First-principles data

When a 2D form of SbAsO3 (P21/c) (2-layer stack) is calculated with HISS, the ionization potential (IP) is 6.91 eV.

When the (11-20) facet of HgCdTe2 (P3m1) (4.6 Å thick) is calculated with GGA-PBEsol, the ionization potential (IP) is 5.33 eV.

When the (010) facet of SnCdAsSb (Cc) (9.0 Å thick) is calculated with HLE16, the ionization potential (IP) is 6.00 eV.

When a 2D form of WSeTe (Pmmn) (2-layer stack) is calculated with r²SCAN, the ionization potential (IP) is 4.94 eV.